## HfPtS2Se2 (P-3m1), Br substituting for Se, 1 in 8
rev-vdW-DF2 results
remark: doubtful
substitution energy: 0.44 eV

## (101) rutile MoO2 surface (P4_2/mnm, #136), 10.4 Å thick
PBEsol results
density of states within about 0.2 eV of the Fermi level: 0.598 states/eV per atom
spin polarisation near the Fermi level: 16.08 %

## CdBr2 (R-3m, #166), nanosheet, 4-layer stack
rVV10 results
ionization energy: 7.27 eV

## (110) cubic BAs surface (F-43m, #216), 6.8 Å thick
LDA results
ionization energy: 5.50 eV

## Hf4RuCo (P4/mmm, #123)
r²SCAN results
net magnetic moment: 0.18 μB/atom

## AgBC4N4 (P-43m, #215)
HSE06 results
onset of strong absorption (10 per μm): 6.120 eV
reflectance at 589 nm: 4.649 %
refractive index at 589 nm: 1.550
extinction coefficient at 589 nm: 0.000
refractive index at 193 nm: 1.887
extinction coefficient at 193 nm: 0.464

## TaNb5Mo6 (Immm, #71)
PBEsol results
volume: 16.3 Å³/atom

## CsNaPbF6 (P312, #149), neutral hydrogen at an interstitial site, supercell of 27 atoms
r²SCAN results
net spin moment of the cell: 1 μB
largest spin moment on one atom: 0.176 μB

## (100) TiPt7 surface (I4/mmm, #139), 5.8 Å thick
HSE06 results
remark: doubtful: it includes the strain energy of another functional's geometry
surface energy: 2.26 J/m2

## (110) CeHg surface (Pm-3m, #221), 8.0 Å thick
PBEsol results
mean distance to the nearest neighbour: 3.196 Å
distance between the film's outermost nuclei: 5.223 Å
shortest distance between two atoms: 3.178 Å

## YPSe4 (P-1, #2), nanosheet, 2-layer stack
HSE06+D3(BJ) results
electron affinity: 4.30 eV

## (100) MgAg2TiSe4 surface (I-4, #82), 8.9 Å thick
PBEsol results
mean distance to the nearest neighbour: 2.449 Å
distance between the film's outermost nuclei: 8.865 Å
shortest distance between two atoms: 2.297 Å

## (110) Ag8Sb surface (I4/mmm, #139), 12.3 Å thick
HSEsol results
work function: 4.25 eV

## (010) Ge3Si surface (Pmc2_1, #26), 20.6 Å film with H-terminated surfaces
HSE06 results
calculated band gap: 1.09 eV

## VP4 (C2/m, #12)
MACE-MPA-0 (machine-learned potential) results
formation energy: -0.39 eV/atom

## Li5RuO4 (C2/m, #12)
HSE06 results
mean distance from Li to its 4 nearest neighbours: 1.972 Å